Formula, Space group, System, Functional, Atomic volume [A^3/atom]
sodium aluminum dioxide, "P63/mmc, hexagonal", -, PBEsol, 11.2
ordered Cd0.75Hg0.25Se0.75Te0.25, "Cm, monoclinic", -, SOGGA11, 33.6
TaGe, "I41md, tetragonal", -, TM, 17.5
tungsten digermanide, "Fddd, orthorhombic", -, CHGNet 0.3.0 (machine-learned potential), 15.5
ordered Cs0.75Rb0.25MgBi, "I4mm, tetragonal", -, MACE-MPA-0 (machine-learned potential), 39.1
GaAlP2, P-4m2, at 1.5 GPa, PBEsol+D3(BJ), 19.8
La2Ru2Zn, "Immm, orthorhombic", -, r²SCAN+rVV10, 21.1
Ag5In, "R32, rhombohedral", -, HSE06, 18.3